Calculated properties

Mg2BeZn2S5 (No. 160) | DFT (LDA) | theoretical width of the largest electronic gap close to E_F: 2.823 eV | theoretical HOMO-LUMO gap: 2.823 eV
SnSi3C4 (P-43m) | DFT (LDA) | cell volume per atom: 11.2 Å³/atom
In2GaAl3N6 (No. 157), substitutional germanium impurity at the indium site (GeIn), substitution level 1/6 | DFT-PBE | lattice parameter a: 5.663 angstrom | cell length c: 5.342 angstrom | average bond length at the dopant site (4 nearest neighbors): 1.914 angstrom | atomic volume change ΔΩ/Ω_0: -1.157 %
Si5Ge3 (No. 1) | revTPSS (remark: doubtful: it includes the strain energy of another functional's geometry) | mixing energy relative to Si and Ge in the Ia-3 structure: 24.23 meV per atom